Computed values

Experimentally, GeS (Pnma) has a band gap of 1.8 eV (300 K). GW (G₀W₀@PBEsol) gives orthorhombic GeS in Pnma, no. 62 a theoretical energy gap of 1.4 eV.

Experiment gives unstrained SiO2 (quartz, P3121) a band gap of 9.0 eV (approximate). GW (G₀W₀@PBE) predicts that low quartz (SiO2) (under biaxial strain of +2% in the (0001) plane) has a theoretical energy gap of 8.7 eV.

In experiments on Al0.5In0.5N (alloy, wurtzite, P63mc), the optical gap is 2.56 eV (film, sputtered on sapphire, degenerate n-type 10^20-10^21 cm-3, Burstein-Moss shifted). GLLB-SC gives InAlN2 in P3m1 (+3% uniaxial strain along [0001], other dimensions held) a theoretical energy gap of 1.6 eV.

PBEsol predicts that CrAlB3 in Cm, no. 8 (under biaxial strain of -1% in the (001) plane) has a theoretical energy gap of 0.0 eV.

HSE06 predicts that NaLaTi2O6 in P4/mmm, no. 123 has a theoretical energy gap of 3.4 eV.

PBE predicts that Co3Ag in Pmmm, no. 47 (+3% biaxial strain in (001), no Poisson relaxation) has a theoretical energy gap of 0.0 eV.

r2SCAN+D3(BJ) gives In2NP in P3m1, no. 156 a theoretical energy gap of 0.0 eV.

PBEsol predicts that ordered W0.5Mo0.5O3 in Pmm2, no. 25 has a theoretical energy gap of 0.2 eV.